First-principles data

Compound  Space group  Case  Method  Remark  Result
amorphous 1:1:2 indium-gallium-zinc oxide  -  O atom (bonded to 3 In and 1 Zn; 2.87 Å from the defect) at an O vacancy holding two H (charge +2; as one H on metal and a hydroxyl; the missing O was bonded to 2 In and 2 Zn; nearest metals Zn at 1.8 Å, In at 2.1 Å, In at 2.4 Å, Zn at 3.0 Å and Ga at 3.4 Å)  HSE06 on r²SCAN geometries  such values missed their lab check; a learned potential made the glass  ¹⁷O quadrupolar coupling constant C_Q 1.72 MHz
ordered Sc0.125Al0.875N  No. 8  Y dopant on a Sc site, ordered alloy, under the most favorable growth conditions for the defect, Δμ_Y = -2.89 eV and Δμ_Sc = -3.33 eV relative to the elemental phases  r²SCAN with HSE06 band edges + a polaron self-interaction correction  the host itself is unstable; the chemical potentials are unsure; not checked against measurements  defect formation energy at the valence band maximum (q = +1) 0.26 eV
amorphous ternary oxide containing indium and gallium in a mole ratio of 1 to 2  -  H atom (neighbours Ga at 1.72 Å (which has 4 O), Ga at 1.82 Å (4 O); nearest O at 2.31 and 2.41 Å) at an O vacancy holding one H (charge +1; as H on metal; the missing O was bonded to 4 Ga; nearest metals Ga at 1.8 Å, Ga at 2.0 Å, Ga at 2.2 Å, Ga at 2.2 Å and Ga at 3.3 Å)  r²SCAN  such values missed their lab check, which had only other elements; a learned potential made the glass  C_Q(²H) -0.040 MHz; electric-field-gradient (EFG) asymmetry η 0.61
bare monoclinic HfO2(001)  -  ordered monolayer of the amine C6H7N (R-NH2 → RNH2*, R = phenyl)  optB88-vdW on rev-vdW-DF2 geometries  not checked against measurements; a small difference, which magnifies errors; at one density or more, includes a rearrangement of the surface  reaction energy ΔE_r per molecule inserted into the monolayer (from 2.53 to 3.79 molecules/nm², negative if downhill) -1.7 eV
the reaction CHOH* → CH* + OH* on Co/Si-terminated CoSi(100)  -  -  harmonic transition-state theory on r²SCAN+rVV10//rev-vdW-DF2  the same calculation in rev-vdW-DF2 missed its lab check on barriers; the slab's lower magnetic state isn't used  decadic logarithm of the forward rate coefficient in s⁻¹ at 200 °C 5.2; decadic logarithm of the forward rate coefficient in s⁻¹ at 300 °C 6.6; decadic logarithm of the forward rate coefficient in s⁻¹ at 400 °C 7.5
H2O adsorbed on Ge(111), with one Cl on each top Ge atom  -  coverage 0.80 per nm², intact  r²SCAN+rVV10  not checked against measurements  ΔE_ads (negative means binding) -0.15 eV
zirconium trialuminide  No. 139  Ni dopant on an Al site, Al 4e site, D0_23 structure  RPBE + defect scattering theory  not checked against measurements  Δρ_0,avg/c in the dilute limit 15.3 μΩ cm per at.%
oxygen interstitial (O_i) in amorphous In-Zn oxide with In:Zn = 1:3  -  at a site where it rests at charge 0 as a peroxide ion, with O bonded to Zn at 2.12 Å, In at 2.16 Å, and O bonded to Zn at 1.99 Å, Zn at 2.04 Å, Zn at 2.13 Å  HSE06 (relaxed in HSE06)  a learned potential made the glass; not checked against measurements, and a related check on crystals missed; one site in one model  E_c − ε(0/1-) 0.43 eV; E_c − ε(1-/2-) 0.91 eV; ε(0/2-) − E_v 1.44 eV; ε(0/1-) − E_v 1.68 eV; ε(1-/2-) − E_v 1.20 eV
the reaction Ru(EtCp)(dmpd)* → Ru(CH3C(CH)CHC(CH2)CH3)(EtCp)* + H* on Ru(0001) precovered with 7.5 O per nm²  -  1.59 nm² cell, dmpd: 2,4-dimethylpentadienyl  harmonic transition-state theory on optB88-vdW//rev-vdW-DF2  the same calculation in rev-vdW-DF2 missed its lab check on clean surfaces' barriers; may be too fast, as any rise to the separated fragments isn't counted  decadic logarithm of the forward rate coefficient in s⁻¹ at 200 °C 5.9; decadic logarithm of the forward rate coefficient in s⁻¹ at 300 °C 7.1; decadic logarithm of the forward rate coefficient in s⁻¹ at 400 °C 8.1
the reaction Rh(CH2CHCH2)(CO)2* → Rh(CO)2* + CH2CHCH2* on Rh(111)  -  -  rev-vdW-DF2  this method missed its lab check; DFT didn't follow the whole path  forward activation barrier from the adsorbed reactant 0.53 eV; apparent activation barrier, referenced to the gas-phase reactant -2.73 eV
the reaction SiH2Br2* → SiH2Br* + Br* on W(110)  -  -  harmonic transition-state theory on rev-vdW-DF2  this method missed its lab check on barriers; it probably has a faster way to split; further bonds break past the saddle  decadic logarithm of the forward rate coefficient in s⁻¹ at 200 °C 12.0; decadic logarithm of the forward rate coefficient in s⁻¹ at 300 °C 12.1; decadic logarithm of the forward rate coefficient in s⁻¹ at 400 °C 12.3; log10 of the backward rate constant in site⁻¹ s⁻¹ at 300 °C and unit coverages 3.5; log10 γ at 300 °C, γ = reaction probability per gas-surface collision 0.0
gallium monoarsenide  No. 216  ordered substitutional alloy with S occupying 1/8 of the As sites, cell formula Ga8As7S, SG F-43m, charge 0, tensile axis [111], other σ_ij = 0  RPBE  -  σ_true (tension, ε = 10.9%) 6.45 GPa; σ_true (tension, ε = 12.5%) 6.30 GPa
amorphous ternary oxide containing indium and zinc in a mole ratio of 1 to 2  -  O atom (bonded to 3 In and 1 Zn; 3.84 Å from the defect) at interstitial H (charge +1; as a hydroxyl; nearest metals Zn at 2.5 Å, Zn at 2.6 Å, In at 2.6 Å, In at 2.6 Å and Zn at 2.8 Å)  HSE06 on r²SCAN geometries  such values missed their lab check; a learned potential made the glass  ¹⁷O quadrupolar coupling constant C_Q 2.77 MHz
HfSiO4 in the amorphous state  -  reaction Hf-O + HCl → Hf-Cl + H-O of one molecule with one Hf-O bond, at one 1.99 Å bond selected for a low transition-state energy, attacked Hf coordinated by 5 O, leaving O by 1 Si and 1 Hf, Hf–O–Si angle 109°  r²SCAN on r²SCAN+rVV10 geometries  the same calculation in r2SCAN+rVV10 missed its lab check on reaction energies; a learned potential made the glass; other bonds change too; the search is unsure in glasses with a metal; the attacked bond doesn't fully break  reaction energy ΔE referenced to the isolated molecule and the bare glass, negative if favorable -0.48 eV
amorphous 5:1:6 indium-gallium-zinc oxide  -  Zn atom (neighbours O at 1.97, 2.02, 2.02 and 2.05 Å; H at 1.78 Å; nearest metal Zn at 2.76 Å; 1.78 Å from the defect) at interstitial H (charge 0; as H on metal; nearest metals Zn at 1.8 Å, Zn at 1.9 Å, In at 2.1 Å, Zn at 2.1 Å and In at 3.2 Å)  LAK on r²SCAN geometries  a learned potential made the glass; the structure isn't a minimum in HSE06; the isotropic part lacks core polarization; this form is never the stable one in HSE06  zinc-67 isotropic hyperfine constant -26.3 MHz; ⁶⁷Zn hyperfine principal value (smallest in magnitude) -11.9 MHz; intermediate-magnitude ⁶⁷Zn A-tensor principal component -30.3 MHz; largest-magnitude principal value of the ⁶⁷Zn hyperfine tensor -36.7 MHz
the aqueous conversion of [Ca(SO4)(H2O)5] (distorted pentagonal bipyramidal, singlet, ligand bound by 2 sulfuryl O) to [Ca(SO4)(H2O)6] (capped trigonal prismatic, singlet, ligand bound by 1 sulfuryl O)  -  balanced by liquid water; ligand, in any protonation state: sulfate  r²SCAN-D4/SMD//B3LYP-D4 with no outer waters  not checked against measurements  ΔG° at 25 °C 4.1 kJ/mol
isolated neutral Xe–Ta diatomic system  -  state: lowest found, energy reference: free atoms  scalar-relativistic Hartree-Fock  not checked against measurements; lacks spin-orbit coupling, which matters here  energy relative to the separated atoms at R = 2 Å 8.752 eV; energy relative to the separated atoms at R = 2.2 Å 4.417 eV; energy relative to the separated atoms at R = 2.4 Å 2.275 eV; energy relative to the separated atoms at R = 2.6 Å 1.241 eV; energy relative to the separated atoms at R = 2.8 Å 0.752 eV; energy relative to the separated atoms at R = 3 Å 0.522 eV
wurtzite AlN with Zn on 2.08% of the cation sites and O on 2.08% of the anion sites  -  no applied stress, one SQS realization with cell contents Al47ZnN47O  HSE  this method missed its lab check  calculated electronic band gap (counting any defect levels) 5.34 eV
a-InGaZnO4 at a low density of 5.24 g/cm³  -  O atom (bonded to 2 Ga and 1 Zn; 2.87 Å from the defect) at an O vacancy holding one H (charge -1; as H on metal; the missing O was bonded to 2 In and 2 Zn; nearest metals In at 1.7 Å, Zn at 1.8 Å, In at 2.1 Å, Zn at 2.3 Å and Ga at 3.4 Å)  HSE06 on r²SCAN geometries  such values missed their lab check; a learned potential made the glass; it may ionize in a larger cell; metals trap two of the electrons, and in HSE06 such forms are almost never as stable as charge +1  ¹⁷O quadrupolar coupling constant C_Q 5.10 MHz
ScRhSi2  Pnma  r2SCAN structure, axes b < a < c  HSE06 + Boltzmann transport with a constant mean free path  the same calculation in r2SCAN missed its lab check; may not be converged; so anisotropic that a polycrystal's value can lie far from the mean  ordinary R_H (B ∥ a, B → 0, 295 K) -10.7 ×10⁻¹⁰ m³/C; weak-field ordinary Hall coefficient at 295 K with the magnetic field along the b axis -4.32 ×10⁻¹⁰ m³/C; ordinary Hall coefficient R_0 in the low-field limit (T = 295 K, H ∥ c, negative for electrons) 15.6 ×10⁻¹⁰ m³/C; ordinary ⟨R_H⟩ (295 K, B → 0, orientation average) 0.172 ×10⁻¹⁰ m³/C
initially clean β-Si3N4(10-10) with 1.5 N/nm² replaced by F (3 F per N)  -  reaction N(surface) + 3 HF(g) → 3 F(surface) + NH3(g), 1.32 nm² slab cell  r²SCAN+rVV10  not checked against measurements; a rebuilt layer, which a real surface needn't reach  ΔE_r averaged over coverage from 0 to this value -7.94 eV; average reaction energy from 0.8 per nm² to this coverage -7.03 eV
surface step Si3H8* + F* ⟶ SiH3SiH2SiH2* + HF* on C54-type TiSi2(111) terminated by Si  -  -  rev-vdW-DF2  not checked against measurements  ΔE of reaction with adsorbates at infinite separation 0.77 eV
LaScO3 (perovskite)  -  biaxially strained (001) film, ε = -2%, space group P21/m, pseudo-cubic frame with a ≤ b  GGA-PBEsol  the same calculation in PBEsol on the r2SCAN+rVV10 structure missed its lab check  electronic contribution to the permittivity along a 5.15; ε_∞ along b 5.00; high-frequency dielectric constant along c 5.15
gas-phase reaction HF + cyclo[CH2SiH2CH2SiH2] → CH3SiH2CH2SiH2F  -  second reactant: a molecular model of a carbosilane ring of two Si; surface modeled: a low-k organosilicate  transition-state theory with Eckart tunneling on ωB97M-V//ωB97X-D3(BJ)  not checked against measurements  log₁₀ of the second-order rate constant (cm³ molecule⁻¹ s⁻¹) in the infinite-pressure limit at 100 °C -26.3; log₁₀ of the second-order rate constant (cm³ molecule⁻¹ s⁻¹) in the infinite-pressure limit at 200 °C -23.5; log₁₀ of the second-order rate constant (cm³ molecule⁻¹ s⁻¹) in the infinite-pressure limit at 300 °C -21.5; log₁₀ of the second-order rate constant (cm³ molecule⁻¹ s⁻¹) in the infinite-pressure limit at 400 °C -20.2